DFT results

formula	system	method	remark	result
a-InGaZnO4 (cooling rate 3 K/ps)	O atom (bonded to 1 Ga and 2 Zn; to 1 In, 1 Ga and 2 Zn without the defect; 3.84 Å from the defect) at interstitial H (charge -1; as a hydroxyl; nearest metals Ga at 2.3 Å, Ga at 2.5 Å, In at 2.7 Å, In at 2.9 Å and Ga at 2.9 Å)	HSE06 on r2SCAN geometries	such values missed their lab check; a learned potential made the glass; it may ionize in a larger cell; metals trap two of the electrons, and in HSE06 such forms are almost never as stable as charge +1; includes a lasting rearrangement of the glass	¹⁷O quadrupole coupling C_Q (eQV_zz/h) 5.53 MHz
amorphous InGaZnO_x (In/Ga/Zn molar ratio 1/3/6)	O atom (bonded to 1 Ga and 2 Zn at 1.80 to 2.13 Å), non-defective cell, melt-quench realization 2	r2SCAN with semicore states	such values missed their lab check; a learned potential made the glass	¹⁷O quadrupole coupling C_Q (eQV_zz/h) 3.76 MHz
amorphous InGaZnO_x (In/Ga/Zn molar ratio 4/2/3)	O atom (bonded to 2 In and 1 Ga; 2.91 Å from the defect) at an O vacancy holding one H (charge -1; as H on metal; the missing O was bonded to 2 In and 2 Ga; nearest metals In at 1.5 Å, Zn at 1.7 Å, In at 2.3 Å, Ga at 2.8 Å and Ga at 3.7 Å)	HSE06 on r2SCAN geometries	such values missed their lab check; a learned potential made the glass; metals trap two of the electrons, and in HSE06 such forms are almost never as stable as charge +1	¹⁷O quadrupole coupling C_Q (eQV_zz/h) 4.97 MHz
amorphous Ga-Zn-O with Ga:Zn = 1:2	O atom (bonded to 1 Ga and 3 Zn; 2.85 Å from the defect) at an O vacancy holding one H (charge +1; as H on metal; the missing O was bonded to 2 Ga and 1 Zn; nearest metals Ga at 1.8 Å, Zn at 1.9 Å, Zn at 2.5 Å, Ga at 3.2 Å and Zn at 3.6 Å)	HSE06 on r2SCAN geometries	such values missed their lab check; a learned potential made the glass; includes a lasting rearrangement of the glass	¹⁷O quadrupole coupling C_Q (eQV_zz/h) 1.73 MHz
amorphous InGaZnO_x (In/Ga/Zn molar ratio 1/3/2)	O atom (bonded to 1 In and 2 Ga; 1.85 Å from the defect) at interstitial H (charge -1; as a hydroxyl; nearest metals Zn at 2.3 Å, Ga at 2.4 Å, Ga at 2.4 Å, In at 2.8 Å and In at 3.2 Å)	LAK on r2SCAN geometries	such values missed their lab check; a learned potential made the glass; metals trap two of the electrons, and in HSE06 such forms are almost never as stable as charge +1; includes a lasting rearrangement of the glass	¹⁷O quadrupole coupling C_Q (eQV_zz/h) 3.88 MHz
amorphous InGaZnO_x (In/Ga/Zn molar ratio 1/2/1)	O atom (bonded to 1 In, 1 Ga and 2 Zn; 3.44 Å from the defect) at interstitial H (charge +1; as a hydroxyl; nearest metals Ga at 2.4 Å, Ga at 2.4 Å, Ga at 2.7 Å, Ga at 2.8 Å and Ga at 3.2 Å)	DFT (r2SCAN)	such values missed their lab check; a learned potential made the glass; includes a lasting rearrangement of the glass	¹⁷O quadrupole coupling C_Q (eQV_zz/h) -2.86 MHz; quadrupolar asymmetry 0.57
amorphous In-Ga-Zn oxide (In:Ga:Zn = 3:1:1)	O atom (bonded to 3 In; 3.82 Å from the defect) at an O vacancy holding one H (charge +1; as H on metal; the missing O was bonded to 2 In and 1 Zn; nearest metals In at 1.8 Å, Zn at 1.9 Å, In at 2.1 Å, In at 3.3 Å and Zn at 3.4 Å)	DFT (r2SCAN)	such values missed their lab check; a learned potential made the glass; includes a lasting rearrangement of the glass	¹⁷O quadrupole coupling C_Q (eQV_zz/h) -4.11 MHz; quadrupolar asymmetry 0.76
amorphous In-Zn-O with In:Zn = 1:1	O atom (bonded to 2 In and 2 Zn at 2.00 to 2.15 Å), non-defective cell, melt-quench realization 4	r2SCAN with semicore states	such values missed their lab check; a learned potential made the glass	¹⁷O quadrupole coupling C_Q (eQV_zz/h) 2.29 MHz
amorphous In-Ga-Zn oxide (In:Ga:Zn = 4:1:1)	O atom (bonded to 3 In and 1 Zn at 1.99 to 2.40 Å), defect-free, quenched sample 3	LAK on r2SCAN geometries	such values missed their lab check; a learned potential made the glass	¹⁷O quadrupole coupling C_Q (eQV_zz/h) -2.43 MHz
amorphous InGaZnO_x (In/Ga/Zn molar ratio 3/2/1)	O atom (neighbours In at 2.04 Å (which has 5 O), In at 2.07 Å (4 O), In at 2.25 Å (4 O); 3.54 Å from the defect) at an O vacancy (charge 0; the missing O was bonded to 2 In and 1 Ga; nearest metals In at 1.8 Å, In at 2.3 Å, Ga at 2.6 Å, Ga at 3.0 Å and Ga at 3.3 Å)	HSE06 on r2SCAN geometries	such values missed their lab check; a learned potential made the glass; it may ionize in a larger cell	¹⁷O quadrupole coupling C_Q (eQV_zz/h) 6.05 MHz; quadrupolar asymmetry 0.58
amorphous InGaZnO_x (In/Ga/Zn molar ratio 10/1/1)	O atom (bonded to 3 In and 1 Zn; 2.81 Å from the defect) at interstitial H (charge -1; as H on metal; nearest metals In at 1.8 Å, In at 2.1 Å, In at 2.9 Å, In at 2.9 Å and In at 3.2 Å)	HSE06 on r2SCAN geometries	such values missed their lab check; a learned potential made the glass; usually not the lowest form at this charge	¹⁷O quadrupole coupling C_Q (eQV_zz/h) 3.43 MHz
amorphous InGaZnO_x (In/Ga/Zn molar ratio 5/1/6)	O atom (bonded to 2 In, 1 Ga and 1 Zn; 2.98 Å from the defect) at an O vacancy (charge +2; the missing O was bonded to 2 In and 2 Zn; nearest metals Zn at 1.9 Å, In at 2.2 Å, In at 2.3 Å, Zn at 2.6 Å and Ga at 3.2 Å)	LAK on r2SCAN geometries	such values missed their lab check; a learned potential made the glass	¹⁷O quadrupole coupling C_Q (eQV_zz/h) 3.38 MHz